Relaxed structures from a DFT study of V on Si's site at the C core of the Lomer edge dislocation in SiC (F-43m)

They can include metastable forms and reference structures, such as a clean host or a free molecule. Learned potentials proposed many of the starting structures, and made any amorphous part.

The defect in the dipole's cell (C280Si279V, charge -1, net moment 2 μB), relaxed in r2SCAN:
560
Lattice="15.3561 -15.482 -1.5404 15.3562 15.482 1.5401 0 0 12.3218" pbc="T T T"
Si 15.309 -13.819 -0.002
C 16.969 -12.722 0
C 13.917 -12.647 0.001
Si 15.752 -9.392 0.002
Si 18.83 -9.441 0.001
Si 12.738 -9.319 0
Si 9.73 -9.208 0.001
C 20.433 -8.355 0
C 14.278 -8.262 0.001
C 17.317 -8.3 0.002
C 8.188 -8.193 0.001
C 11.271 -8.205 0.001
Si 6.648 -5.162 0
Si 9.726 -5.162 0
Si 12.735 -5.072 0
Si 15.733 -4.988 0
Si 18.823 -4.947 0
Si 21.967 -4.888 0.005
Si 25.119 -4.887 0.004
C 8.187 -4.177 0
C 5.178 -4.059 0
C 11.197 -4.059 0
C 14.164 -3.906 0
C 17.215 -3.86 0
C 20.339 -3.792 0
C 26.753 -3.811 0.01
C 23.529 -3.719 0.011
Si 7.037 -1.04 0
Si 9.336 -1.04 0
Si 4.174 -0.677 0
Si 12.197 -0.677 0
Si 1.119 -0.581 -0.002
Si 15.25 -0.583 0
Si 18.356 -0.515 -0.001
Si 28.72 -0.513 -0.007
Si 21.553 -0.367 -0.003
Si 25.515 -0.391 -0.004
C 15.065 -14.904 1.54
Si 14.073 -11.564 1.54
Si 17.122 -11.631 1.54
C 18.761 -10.561 1.54
C 15.666 -10.486 1.54
C 12.677 -10.372 1.54
Si 8.187 -7.183 1.54
Si 11.273 -7.186 1.54
Si 14.288 -7.195 1.54
Si 17.329 -7.19 1.54
Si 20.436 -7.207 1.542
Si 23.543 -7.213 1.541
C 6.64 -6.175 1.54
C 9.734 -6.175 1.54
C 12.778 -6.116 1.54
C 15.789 -6.08 1.54
C 18.869 -6.074 1.54
C 21.985 -6.046 1.543
Si 8.187 -3.175 1.54
Si 5.249 -3.016 1.54
Si 11.124 -3.017 1.54
Si 14.041 -2.821 1.54
Si 17.098 -2.758 1.54
Si 20.26 -2.667 1.539
Si 26.826 -2.672 1.541
Si 23.548 -2.548 1.541
C 6.771 -2.049 1.54
C 9.603 -2.049 1.54
C 3.928 -1.759 1.54
C 12.444 -1.758 1.54
C 15.464 -1.67 1.54
C 18.559 -1.611 1.54
C 28.524 -1.612 1.539
C 21.772 -1.482 1.54
Si 6.232 1.434 1.54
Si 10.139 1.435 1.54
Si 3.045 1.598 1.54
Si 13.328 1.597 1.54
Si 16.418 1.662 1.54
Si 19.44 1.758 1.54
Si 27.646 1.755 1.535
Si 22.256 2.084 1.54
Si 24.834 2.08 1.539
C 8.19 2.408 1.54
C 4.78 2.655 1.54
C 11.595 2.654 1.54
C 14.762 2.756 1.54
C 17.815 2.83 1.54
C 20.701 3.049 1.541
C 26.386 3.049 1.54
C 23.545 3.321 1.541
Si 6.623 5.944 1.541
Si 9.753 5.944 1.54
Si 12.903 6.038 1.54
Si 15.983 6.085 1.54
Si 18.993 6.164 1.541
Si 22.003 6.274 1.541
C 8.188 7.106 1.541
C 11.3 7.125 1.54
C 14.418 7.175 1.54
C 17.453 7.219 1.541
C 20.461 7.275 1.541
Si 18.994 10.411 1.54
Si 12.909 10.528 1.544
Si 15.995 10.495 1.54
C 14.513 11.622 1.539
C 17.566 11.576 1.54
C 25.314 -1.486 1.556
Si 15.309 -13.819 3.082
C 16.969 -12.722 3.081
C 13.917 -12.647 3.08
Si 15.752 -9.392 3.078
Si 18.829 -9.443 3.08
Si 12.738 -9.319 3.08
Si 9.73 -9.208 3.08
C 20.431 -8.357 3.08
C 14.278 -8.262 3.08
C 17.317 -8.301 3.079
C 8.188 -8.194 3.08
C 11.271 -8.205 3.08
Si 6.648 -5.162 3.081
Si 9.726 -5.162 3.081
Si 12.735 -5.072 3.081
Si 15.733 -4.988 3.08
Si 18.824 -4.948 3.08
Si 21.968 -4.886 3.08
Si 25.121 -4.886 3.08
C 8.187 -4.177 3.081
C 5.177 -4.059 3.081
C 11.197 -4.058 3.081
C 14.164 -3.906 3.081
C 17.216 -3.86 3.08
C 20.341 -3.792 3.08
C 26.747 -3.8 3.08
C 23.542 -3.703 3.08
Si 7.036 -1.04 3.081
Si 9.336 -1.04 3.081
Si 4.173 -0.677 3.081
Si 12.197 -0.677 3.081
Si 1.119 -0.582 3.081
Si 15.251 -0.583 3.081
Si 18.357 -0.516 3.08
Si 28.725 -0.517 3.08
Si 21.555 -0.368 3.08
Si 25.535 -0.371 3.08
C 5.896 0.376 3.08
C 10.477 0.376 3.08
C 2.797 0.515 3.081
C 13.576 0.514 3.08
C 16.664 0.576 3.08
C 19.761 0.673 3.08
C 27.325 0.675 3.08
C 22.726 1.068 3.08
C 24.364 1.067 3.08
Si 8.188 3.576 3.08
Si 4.907 3.761 3.08
Si 11.468 3.76 3.08
Si 14.609 3.85 3.08
Si 17.658 3.918 3.08
Si 20.61 4.1 3.08
Si 26.479 4.098 3.08
Si 23.546 4.285 3.08
C 6.597 4.78 3.08
C 9.78 4.78 3.08
C 12.972 4.919 3.08
C 16.067 4.992 3.08
C 19.054 5.109 3.081
C 22.014 5.27 3.08
C 25.075 5.271 3.08
Si 11.297 8.274 3.082
Si 14.406 8.286 3.082
Si 17.442 8.288 3.08
Si 20.458 8.296 3.081
C 9.742 9.436 3.083
C 12.867 9.398 3.083
C 15.942 9.4 3.08
C 18.953 9.364 3.081
Si 14.628 12.725 3.079
Si 17.686 12.661 3.08
C 16.264 13.812 3.08
C 15.067 -14.901 4.623
Si 14.085 -11.553 4.616
Si 17.127 -11.628 4.62
C 18.764 -10.559 4.62
C 15.674 -10.479 4.616
C 12.679 -10.371 4.618
Si 8.188 -7.184 4.621
Si 11.273 -7.188 4.621
Si 14.288 -7.196 4.62
Si 17.328 -7.191 4.62
Si 20.436 -7.207 4.619
Si 23.543 -7.213 4.619
C 6.641 -6.176 4.621
C 9.734 -6.176 4.621
C 12.778 -6.118 4.621
C 15.788 -6.081 4.62
C 18.869 -6.075 4.62
C 21.985 -6.046 4.618
Si 8.187 -3.175 4.621
Si 5.249 -3.016 4.621
Si 11.124 -3.017 4.621
Si 14.041 -2.822 4.621
Si 17.098 -2.758 4.621
Si 20.26 -2.668 4.621
Si 26.826 -2.672 4.62
Si 23.548 -2.548 4.62
C 6.771 -2.049 4.621
C 9.603 -2.049 4.621
C 3.928 -1.759 4.621
C 12.445 -1.758 4.621
C 15.464 -1.67 4.621
C 18.559 -1.611 4.621
C 28.524 -1.612 4.622
C 21.772 -1.482 4.621
C 25.314 -1.486 4.604
Si 6.232 1.434 4.621
Si 10.139 1.435 4.621
Si 3.045 1.598 4.621
Si 13.328 1.597 4.621
Si 16.418 1.662 4.621
Si 19.44 1.758 4.621
Si 27.646 1.755 4.626
Si 22.256 2.084 4.621
Si 24.834 2.08 4.621
C 8.19 2.407 4.621
C 4.78 2.655 4.621
C 11.595 2.654 4.621
C 14.762 2.756 4.621
C 17.815 2.83 4.621
C 20.701 3.049 4.62
C 26.386 3.049 4.62
C 23.545 3.321 4.619
Si 6.623 5.942 4.62
Si 9.754 5.942 4.621
Si 12.904 6.037 4.621
Si 15.984 6.084 4.621
Si 18.993 6.164 4.62
Si 22.003 6.274 4.62
C 8.188 7.104 4.621
C 11.3 7.123 4.621
C 14.419 7.173 4.621
C 17.454 7.218 4.62
C 20.461 7.275 4.62
Si 18.994 10.411 4.621
Si 12.909 10.529 4.621
Si 15.996 10.494 4.621
C 14.514 11.621 4.621
C 17.565 11.576 4.621
C 13.944 -12.622 6.148
C 23.529 -3.719 6.149
Si 15.322 -13.811 6.162
C 16.98 -12.717 6.16
Si 15.753 -9.393 6.16
Si 18.831 -9.441 6.161
Si 12.739 -9.321 6.161
Si 9.73 -9.211 6.161
C 20.434 -8.355 6.161
C 14.279 -8.263 6.16
C 17.318 -8.301 6.16
C 8.188 -8.195 6.161
C 11.271 -8.207 6.161
Si 6.648 -5.162 6.161
Si 9.726 -5.162 6.161
Si 12.735 -5.073 6.161
Si 15.733 -4.989 6.161
Si 18.823 -4.947 6.161
Si 21.966 -4.888 6.156
Si 25.119 -4.887 6.157
C 8.187 -4.177 6.161
C 5.178 -4.059 6.161
C 11.197 -4.059 6.161
C 14.164 -3.906 6.161
C 17.215 -3.86 6.161
C 20.339 -3.793 6.161
C 26.753 -3.811 6.151
Si 7.037 -1.04 6.161
Si 9.336 -1.04 6.161
Si 4.174 -0.677 6.162
Si 12.197 -0.677 6.161
Si 1.119 -0.581 6.163
Si 15.25 -0.583 6.161
Si 18.356 -0.515 6.162
Si 28.72 -0.513 6.167
Si 21.553 -0.367 6.164
Si 25.515 -0.391 6.165
C 5.897 0.376 6.161
C 10.477 0.376 6.161
C 2.799 0.516 6.162
C 13.575 0.515 6.161
C 16.662 0.577 6.161
C 19.758 0.675 6.161
C 27.325 0.68 6.166
C 22.722 1.069 6.162
C 24.357 1.062 6.153
Si 8.189 3.576 6.161
Si 4.909 3.761 6.161
Si 11.468 3.76 6.161
Si 14.608 3.85 6.161
Si 17.657 3.918 6.161
Si 20.607 4.103 6.158
Si 26.479 4.097 6.163
Si 23.547 4.286 6.159
C 6.598 4.78 6.161
C 9.78 4.78 6.161
C 12.971 4.919 6.161
C 16.067 4.992 6.161
C 19.052 5.111 6.159
C 22.014 5.27 6.159
C 25.076 5.272 6.159
Si 11.297 8.274 6.16
Si 14.406 8.286 6.16
Si 17.443 8.287 6.161
Si 20.459 8.295 6.161
C 9.742 9.436 6.159
C 12.867 9.398 6.159
C 15.942 9.4 6.161
C 18.953 9.364 6.161
Si 14.628 12.725 6.162
Si 17.686 12.662 6.162
C 16.264 13.812 6.162
C 25.261 -1.573 7.609
C 15.103 -14.894 7.701
Si 14.086 -11.554 7.701
Si 17.13 -11.627 7.701
C 18.766 -10.558 7.701
C 15.675 -10.479 7.701
C 12.68 -10.372 7.701
Si 8.188 -7.185 7.701
Si 11.273 -7.188 7.701
Si 14.288 -7.196 7.701
Si 17.329 -7.191 7.701
Si 20.438 -7.204 7.701
Si 23.544 -7.209 7.701
C 6.641 -6.176 7.701
C 9.734 -6.176 7.701
C 12.778 -6.118 7.701
C 15.789 -6.081 7.701
C 18.869 -6.074 7.701
C 21.987 -6.041 7.7
Si 8.187 -3.175 7.701
Si 5.249 -3.017 7.701
Si 11.124 -3.017 7.701
Si 14.041 -2.822 7.701
Si 17.097 -2.758 7.701
Si 20.261 -2.665 7.702
Si 26.799 -2.671 7.692
Si 23.561 -2.552 7.685
C 6.771 -2.049 7.701
C 9.604 -2.05 7.701
C 3.929 -1.759 7.701
C 12.444 -1.759 7.701
C 15.463 -1.67 7.701
C 18.557 -1.611 7.701
C 28.516 -1.606 7.705
C 21.767 -1.48 7.7
Si 6.236 1.435 7.701
Si 10.139 1.435 7.701
Si 3.052 1.6 7.702
Si 13.327 1.598 7.701
Si 16.416 1.662 7.701
Si 19.437 1.76 7.701
Si 27.685 1.784 7.707
Si 22.248 2.097 7.697
Si 24.839 2.066 7.704
C 8.191 2.407 7.701
C 4.785 2.656 7.701
C 11.595 2.654 7.701
C 14.761 2.757 7.701
C 17.812 2.831 7.701
C 26.39 3.05 7.699
C 20.693 3.056 7.696
C 23.549 3.32 7.695
Si 6.624 5.944 7.701
Si 9.754 5.944 7.701
Si 12.903 6.038 7.701
Si 15.983 6.085 7.701
Si 18.993 6.163 7.701
Si 22.004 6.271 7.702
C 8.188 7.106 7.701
C 11.3 7.125 7.701
C 14.418 7.175 7.702
C 17.454 7.218 7.701
C 20.462 7.274 7.701
Si 18.995 10.41 7.701
Si 12.909 10.528 7.698
Si 15.995 10.495 7.702
C 14.513 11.622 7.702
C 17.566 11.575 7.701
Si 15.322 -13.81 9.241
C 16.98 -12.717 9.242
Si 15.753 -9.393 9.243
Si 18.832 -9.441 9.242
Si 12.739 -9.321 9.242
Si 9.73 -9.211 9.241
C 20.434 -8.354 9.242
C 14.279 -8.263 9.242
C 17.318 -8.3 9.242
C 8.188 -8.195 9.241
C 11.271 -8.207 9.241
Si 6.648 -5.162 9.241
Si 9.726 -5.162 9.241
Si 12.735 -5.073 9.241
Si 15.733 -4.989 9.241
Si 18.824 -4.947 9.241
Si 21.971 -4.88 9.241
Si 25.115 -4.881 9.241
C 8.187 -4.177 9.241
C 5.177 -4.059 9.241
C 11.197 -4.059 9.241
C 14.164 -3.906 9.241
C 17.215 -3.86 9.241
C 20.34 -3.791 9.241
C 26.738 -3.798 9.241
C 23.538 -3.705 9.241
Si 7.039 -1.04 9.241
Si 9.337 -1.041 9.241
Si 4.182 -0.677 9.242
Si 12.197 -0.677 9.241
Si 1.137 -0.578 9.242
Si 15.248 -0.583 9.241
Si 18.352 -0.514 9.241
Si 28.742 -0.485 9.241
Si 21.543 -0.362 9.241
V 25.586 -0.365 9.242
C 5.902 0.377 9.242
C 10.477 0.376 9.242
C 2.812 0.518 9.242
C 13.574 0.515 9.241
C 16.659 0.577 9.241
C 19.75 0.676 9.241
C 27.462 0.783 9.241
C 22.683 1.099 9.241
C 24.282 1.085 9.241
Si 8.19 3.577 9.242
Si 4.911 3.762 9.242
Si 11.468 3.76 9.242
Si 14.607 3.85 9.242
Si 17.657 3.919 9.241
Si 20.608 4.101 9.241
Si 26.48 4.094 9.241
Si 23.549 4.277 9.241
C 6.6 4.782 9.242
C 9.78 4.781 9.242
C 12.971 4.92 9.242
C 16.066 4.993 9.242
C 19.052 5.11 9.241
C 22.016 5.266 9.241
C 25.075 5.268 9.241
Si 11.295 8.278 9.241
Si 14.404 8.29 9.242
Si 17.442 8.287 9.242
Si 20.458 8.294 9.241
C 9.741 9.439 9.24
C 12.863 9.404 9.242
C 15.942 9.4 9.242
C 18.953 9.364 9.242
Si 14.621 12.73 9.244
Si 17.686 12.661 9.242
C 16.265 13.813 9.242
C 13.944 -12.622 9.254
C 15.067 -14.901 10.779
Si 14.085 -11.553 10.786
Si 17.127 -11.628 10.782
C 18.765 -10.558 10.782
C 15.674 -10.479 10.787
C 12.679 -10.371 10.784
Si 8.188 -7.184 10.781
Si 11.273 -7.188 10.781
Si 14.288 -7.196 10.782
Si 17.328 -7.19 10.782
Si 20.438 -7.204 10.782
Si 23.544 -7.209 10.782
C 6.64 -6.176 10.782
C 9.734 -6.176 10.782
C 12.778 -6.118 10.782
C 15.789 -6.081 10.782
C 18.869 -6.074 10.782
C 21.987 -6.041 10.783
Si 8.187 -3.175 10.782
Si 5.249 -3.017 10.782
Si 11.124 -3.017 10.782
Si 14.04 -2.822 10.781
Si 17.097 -2.758 10.781
Si 20.261 -2.664 10.781
Si 26.798 -2.671 10.791
Si 23.561 -2.552 10.797
C 6.771 -2.049 10.782
C 9.604 -2.05 10.782
C 3.929 -1.759 10.782
C 12.444 -1.758 10.782
C 15.463 -1.67 10.781
C 18.557 -1.611 10.781
C 28.516 -1.606 10.778
C 21.767 -1.48 10.782
Si 6.236 1.435 10.782
Si 10.139 1.435 10.782
Si 3.052 1.6 10.781
Si 13.326 1.598 10.782
Si 16.416 1.662 10.782
Si 19.437 1.76 10.782
Si 27.685 1.784 10.775
Si 22.248 2.097 10.786
Si 24.839 2.066 10.779
C 8.191 2.408 10.782
C 4.785 2.656 10.782
C 11.595 2.654 10.782
C 14.761 2.757 10.782
C 17.812 2.832 10.782
C 26.39 3.05 10.784
C 20.693 3.056 10.787
C 23.549 3.32 10.788
Si 6.624 5.945 10.782
Si 9.754 5.945 10.782
Si 12.903 6.039 10.782
Si 15.983 6.085 10.782
Si 18.993 6.163 10.782
Si 22.004 6.271 10.781
C 8.188 7.107 10.782
C 11.299 7.126 10.782
C 14.417 7.176 10.782
C 17.453 7.218 10.782
C 20.461 7.274 10.781
Si 18.994 10.411 10.782
Si 12.901 10.537 10.782
Si 15.993 10.496 10.782
C 14.51 11.623 10.782
C 17.565 11.575 10.782
C 25.261 -1.573 10.874
C 5.897 0.376 12.322
C 10.477 0.376 12.322
C 2.799 0.516 12.321
C 13.575 0.515 12.322
C 16.662 0.577 12.322
C 19.758 0.675 12.322
C 27.325 0.68 12.316
C 22.722 1.069 12.321
C 24.357 1.062 12.329
Si 8.189 3.577 12.322
Si 4.91 3.762 12.322
Si 11.468 3.76 12.322
Si 14.608 3.85 12.322
Si 17.657 3.919 12.322
Si 20.607 4.103 12.324
Si 26.479 4.097 12.32
Si 23.547 4.285 12.323
C 6.599 4.781 12.322
C 9.78 4.781 12.322
C 12.971 4.92 12.322
C 16.066 4.992 12.322
C 19.051 5.111 12.324
C 22.014 5.27 12.323
C 25.075 5.272 12.324
Si 11.295 8.278 12.322
Si 14.404 8.29 12.322
Si 17.442 8.287 12.322
Si 20.458 8.295 12.322
C 9.741 9.439 12.323
C 12.863 9.404 12.322
C 15.942 9.4 12.322
C 18.953 9.364 12.322
Si 14.621 12.73 12.32
Si 17.686 12.661 12.322
C 16.265 13.813 12.321
